DFT results

r2SCAN+rVV10 run on short-circuited metal-ferroelectric-metal capacitor with (001)-oriented Pca21 Hf₀.₅Zr₀.₅O₂ and IrAl(110) electrodes, 8 cation planes thick, ordered alloy, CsCl-type IrAl strained to fit the film, abrupt single-domain model, polarization counted from cubic fluorite, polarized from bottom to top, with one O vacancy in the outermost layer at the bottom interface, one per 79 Å², neutral cell, planes counted from the interface that the polarization points away from (remark: not checked against measurements) finished: density of states at the Fermi level in cation plane 1 = 0.058 per eV per cation, density of states at the Fermi level in cation plane 2 = 0.0020 per eV per cation, density of states at the Fermi level in cation plane 3 = 0.00014 per eV per cation, density of states at the Fermi level in cation plane 4 = 1e-05 per eV per cation, density of states at the Fermi level in cation plane 5 = 2.2e-05 per eV per cation, density of states at the Fermi level in cation plane 6 = 0.00029 per eV per cation
ωB97X-D3(BJ) run on intermediate of the gas-phase ligand exchange Rh(cod)Cp + Al(CH3)3 → Rh(CH3)(cod) + Al(CH3)2Cp, singlet, with both the old and the new bonds; cod: 1,5-cyclooctadiene finished: Al-C distance (bond that the reaction forms) = 2.16 Å, Al-C Mayer bond order (bond that the reaction forms) = 0.73
rev-vdW-DF2 run on single Pt atom on S-deficient freestanding monolayer 1H-TaS₂, one S atom removed from the top surface, at the energy maximum along the penetration reaction coordinate finished: deformation energy of the sheet = 3.47 eV
RPBE//rev-vdW-DF2 run on reaction Rh(EtCp)(CO)* → Rh(CO)* + (EtCp)* on Rh(111) (remark: DFT didn't follow the whole path) finished: activation barrier from the adsorbed reactant = 0.82 eV
CCSD(T)//PBE0-D3(BJ) run on gas-phase reaction Ni(acac)2 + H2O → Ni(OH)(acac) + Hacac, acac: acetylacetonato (remark: not checked against measurements; a ground state's spin is unsure) finished: reaction enthalpy at 298 K = 130.4 kJ/mol
r2SCAN on HSE06 geometries run on beta-trisilicon tetranitride (P6₃/m, #176), Pt-on-Si substitution, charge -3, spin 1/2, about C1 symmetry, nucleus: Si with 4 N at 1.70 to 1.76 Å, 2.84 Å from the atom with the most spin (remark: the isotropic part lacks core polarization) finished: isotropic ²⁹Si hyperfine coupling a = 5.27 MHz, axial ²⁹Si hyperfine coupling b (A∥ = a + 2b) = -0.44 MHz
r2SCAN+rVV10//rev-vdW-DF2 run on the reaction MoCl* → Mo* + Cl* on Mo(110) (remark: this method puts whole depositions too far uphill) finished: reaction energy (each species adsorbed separately) = -0.32 eV
transition-state theory on r2SCAN+rVV10 run on pristine TiN(100), reaction [C5H4N]* + Ru(tmm)(CO)3 → [C5H4N]Ru(tmm)(CO)2* + CO (Ru(tmm)(CO)3 = tricarbonyl(trimethylenemethane)ruthenium) at a full inhibitor layer of pyridine (bound by pyridine → C5H4N* + ½ H2; 4.5 per nm²), 1.78 nm² periodic slab, gas held at 10 Pa (remark: not checked against measurements; from a constrained structure, not a true saddle; its electronic state is in doubt; the final products' energy is unknown; with estimated vibrations) finished: log10 of the net rate per site in s⁻¹, ignoring competing reactions (150 °C) = -77.4, log10 of the net rate per site in s⁻¹, ignoring competing reactions (250 °C) = -63.1, log10 of the net rate per site in s⁻¹, ignoring competing reactions (350 °C) = -53.3
scalar-relativistic MP2 run on pair of neutral K and Au atoms in vacuum, lowest-lying state found, classical elastic scattering, repulsive part of the interaction, vs. relative kinetic energy (remark: not checked against measurements; less sure, as one determinant describes the pair poorly) finished: momentum-transfer cross section (at 3000 eV) = 0.794 Å²
optB88-vdW//rev-vdW-DF2 run on the reaction Ru(CH3CH)Cp(CO)2* → RuCp(CO)2* + CH3CH* on Ru(10-15) (remark: the same calculation in rev-vdW-DF2 missed its lab check) finished: activation barrier from the adsorbed reactant = 0.03 eV
BEEF-vdW on rescaled rev-vdW-DF2 geometries run on Cu in place of one Ta atom 3.3 Å below the N-terminated ε-TaN(10-11) surface (remark: the same calculation in rev-vdW-DF2 missed its lab check on pure metals) finished: substitution energy (Cu taken from solid Cu, Ta returned to solid Ta) = 3.60 eV
DFT-r2SCAN run on amorphous In-Zn oxide (In:Zn = 1:2), O atom (bonded to 1 In and 3 Zn; 3.77 Å from the defect) at an O vacancy (charge 0; the missing O was bonded to 1 In and 3 Zn; nearest metals In at 1.9 Å, Zn at 2.0 Å, Zn at 2.5 Å, Zn at 2.6 Å and Zn at 3.3 Å) (remark: such values missed their lab check; a learned potential made the glass; the structure isn't a minimum in HSE06; includes a lasting rearrangement of the glass) finished: quadrupole coupling C_Q of ¹⁷O = 2.34 MHz, field-gradient asymmetry η = 0.51
DFT-HSE06 run on elemental silicon, Cu in an interstitial position complexed with a Zn substitutional, charge +1, spin 1, about C3v symmetry, nucleus: Si with 4 Si at 2.35 Å, 3.83 Å from the atom with the most spin, mean of 3 alike (remark: the ground state is unsure; probably depends on the cell's size; the isotropic part lacks core polarization) finished: principal ²⁹Si hyperfine value (smallest in size) = -2.33 MHz, principal ²⁹Si hyperfine value (middle in size) = -2.45 MHz, principal ²⁹Si hyperfine value (largest in size) = -9.93 MHz
HISS run on missing O atom near the interface of amorphous Al₂O₃ with amorphous SiO₂, d = 1.2 Å from interface 1 into a-Al₂O₃, local coordination 3 × Al (remark: one site in one model; a metastable level in HSE06; the same calculation in HSE06 missed its lab check) finished: transition level above valence band of amorphous Al2O3 (+1/0) = 4.18 eV
HSE06 on r2SCAN+rVV10 geometries run on substitutional Gd_Zr defect at the (010) 180° domain wall of Pca2_1 ZrO₂, defect of charge -1 at (0, 0, 0) in paraelectric parent coordinates, one per 54 Å² of wall, tetragonal pattern unreversed, polar layers unshifted (remark: not checked against measurements; uncorrected for its images' field, which can attract the wall) finished: size of its energy difference between the two domains = 0.001 eV
DFT-r2SCAN run on non-crystalline In₂O₃, O atom (bonded to 4 In; 3.13 Å from the defect) at an O vacancy holding two H (charge +2; as one H on metal and a hydroxyl; the missing O was bonded to 4 In; nearest metals In at 1.9 Å, In at 2.2 Å, In at 2.3 Å, In at 2.5 Å and In at 3.7 Å) (remark: such values missed their lab check; a learned potential made the glass) finished: quadrupole coupling C_Q of ¹⁷O = -2.10 MHz, field-gradient asymmetry η = 0.50
ωB97M-V/SMD//B3LYP-D4 run on first intermediate in the aqueous cleavage of the Si-Si bond of SiH2-SiH2 in the ring SiH2(SiH2)3 (a cluster model of amorphous silicon) by F⁻, 3 further explicit waters, etchant at 1 mol/L, associative path; at this point: adduct finished: Si-Si Wiberg bond order (bond to the leaving group) = 0.79, intrinsic atomic orbital charge on the central Si = 0.51 e, intrinsic atomic orbital charge on the leaving Si = 0.04 e, Si-F Wiberg bond order (new bond) = 0.28
r2SCAN+rVV10 run on F/Cu(111) with 18.2 F atoms nm⁻² adsorbed on the originally clean surface, 0.66 nm² surface cell (remark: a rebuilt layer, which a real surface needn't reach; from a provisional projection) finished: mean F-Cu ICOHP (added F bonded to 3 Cu, with at least one of those over 0.6 Å above it) = -1.21 eV, mean F-Cu bond order ICOBI (added F bonded to 3 Cu, with at least one of those over 0.6 Å above it) = 0.13
RPBE ΔSCF on r2SCAN+rVV10 geometries run on bare Co(0001), surface Co atom (bonded to H and 9 Co; level with the adsorbate-free surface's top heavy atom; one of 2 alike) beside reacted SiHCl3 (split into Cl2Si (on Co), H (on Co) and Cl (on Co)), coverage 1.19 per nm² (remark: its lab check passed, but had no case like this; other products may be lower; about the mean of a spin-split line) finished: core-level Co 2p3/2 binding-energy shift (relative to the substrate's own line) = -0.15 eV
r2SCAN+rVV10 on rescaled PBEsol geometries run on ruthenium monoaluminide (Pm3̄m, #221), [11̄1]-oriented step edge on the (110) face, one atomic layer in height, derived from (4 3 1̄) without reconstruction, steps separated by terraces of width 8.5 Å (remark: run without spin, though a magnetic state lies lower; such dipoles came out smaller than the few measured ones) finished: step dipole moment per period (positive if it lowers the work function) = 0.085 D
r2SCAN+rVV10 run on polar orthorhombic (Pca21) HfO₂ with Si on 6.25% of the cation sites, uniform switching through the tetragonal structure, (001) film, ε_biax = -1%, one quasirandom Hf₃₀Si₂O₆₄ cell (remark: not checked against measurements; the tetragonal structure is distorted) finished: switching barrier = 51.4 meV per formula unit, energy of the reversed state relative to the start, with the dopants left in place = 11.3 meV per formula unit, spontaneous polarization (half the charge switched along c) = 47.2 μC/cm²
r2SCAN+rVV10 run on a shorted capacitor of polar (Pca21) ZrO2 (001) between RhAl(110) electrodes, 8 cation planes thick, CsCl-type RhAl strained to fit the film, abrupt single-domain model, polarization counted from cubic fluorite (remark: not checked against measurements) finished: lower principal strain of the electrode to fit the film (positive if tensile) = 2.3 %, higher principal strain of the electrode to fit the film (positive if tensile) = 4.1 %
LAK on r2SCAN geometries run on non-crystalline In–Ga–Zn oxide with [In]:[Ga]:[Zn] = 1:1:4, Zn atom (bonded to 4 O; 3.77 Å from the defect) at an O vacancy (charge +2; the missing O was bonded to 2 In, 1 Ga and 1 Zn; nearest metals In at 1.9 Å, Zn at 2.0 Å, Ga at 2.4 Å, In at 2.6 Å and Zn at 3.2 Å) (remark: such values missed their lab check; a learned potential made the glass) finished: quadrupole coupling C_Q of ⁶⁷Zn = 13.4 MHz
CCSD(T)//ωB97X-D3(BJ) run on gas-phase dissociative electron attachment e⁻ + MgEt(NH2) → Mg(NH2)⁻ + C2H5 (remark: not checked against measurements) finished: thermochemical threshold energy at 0 K = 1.36 eV
RPBE run on Ir (Fm-3m), in shear on (110) along [1-10], other stresses relaxed finished: true shear stress (at 1.4% shear strain) = 2.38 GPa, true shear stress (at 3.5% shear strain) = 6.01 GPa, true shear stress (at 7% shear strain) = 11.8 GPa, true shear stress (at 10.5% shear strain) = 17.1 GPa
transition-state theory on r2SCAN-D4//PBE0-D3(BJ) run on gas-phase reaction Zr(iBu)4 → ZrH(iBu)3 + Me2C=CH2 (remark: not checked against measurements; the saddle lies below the separated products) finished: log10 of the high-pressure rate constant in s⁻¹ (200 °C) = 2.5, log10 of the high-pressure rate constant in s⁻¹ (300 °C) = 4.4, log10 of the high-pressure rate constant in s⁻¹ (400 °C) = 5.7
ωB97M-V//r2SCAN+rVV10 with a CCSD(T) cluster correction run on otherwise H-covered 4H-SiC(112̄0), reaction H2(g) + Cl* → H* + HCl(g) (exchange with a surface group; the two bonds swap partners) at a surface Si atom, H adsorbed on a neighbouring C atom, 1.07 nm² slab cell (remark: not checked against measurements) finished: adsorption energy before reaction (negative if bound) = -0.07 eV, reaction energy (from the separated reactants to the separated products) = 0.96 eV, reaction energy (from the separated reactants to the adsorbed products, before desorption) = 0.80 eV, desorption energy of the gaseous product = 0.15 eV
r2SCAN+rVV10 run on one In atom on a perfect, vacancy-free 1H-WSe₂ ML sheet (freestanding), relaxed adsorption geometry finished: Bader charge of In = 0.66 e, shortest In-Se distance = 2.97 Å
DFT-r2SCAN run on NbAs (I41md), free-standing 1.77 nm thick (001) film, 12 atomic layers, unlike faces with the top one Nb-terminated, with 8.3 O atoms/nm² adsorbed in an ordered layer on the top face, 300 K, current along the more conductive in-plane <100> axis, by projection on atomic spheres finished: share of the ballistic conductance (layer 6 from the top, As) = 1.0 %, share of the ballistic conductance (layer 7 from the top, Nb) = 7.7 %, share of the ballistic conductance (layer 8 from the top, As) = 1.2 %, share of the ballistic conductance (layer 9 from the top, Nb) = 8.1 %, share of the ballistic conductance (layer 10 from the top, As) = 1.7 %, share of the ballistic conductance (layer 11 from the top, Nb) = 11.2 %
LAK on r2SCAN geometries run on low-density a-InGaZnO₄ model with ρ = 5.53 g·cm⁻³, Zn atom (with a share of the trapped electrons; neighbours O at 1.92, 1.97 and 2.01 Å; nearest metal In at 2.70 Å; 4.62 Å from the defect) at interstitial H (charge -1; as a hydroxyl; nearest metals In at 2.5 Å, In at 2.7 Å, Ga at 2.9 Å, In at 3.0 Å and Ga at 3.0 Å) (remark: such values missed their lab check; a learned potential made the glass; it may ionize in a larger cell; metals trap two of the electrons, and in HSE06 such forms are almost never as stable as charge +1) finished: quadrupole coupling C_Q of ⁶⁷Zn = 18.8 MHz, field-gradient asymmetry η = 0.43
DFT-r2SCAN run on non-crystalline In–Ga–Zn oxide with [In]:[Ga]:[Zn] = 4:2:3, O atom (bonded to 2 In and 2 Ga at 1.94 to 2.25 Å), melt-quench model no. 2, without defects (remark: such values missed their lab check; a learned potential made the glass) finished: quadrupole coupling C_Q of ¹⁷O = 3.64 MHz, field-gradient asymmetry η = 0.32
DFT-HSE06 run on P substituting for Se in free-standing monolayer 2H-MoSe₂ finished: most stable charge with Fermi level in mid gap = -1 e, highest stable charge = 0.00 e, lowest stable charge = -1 e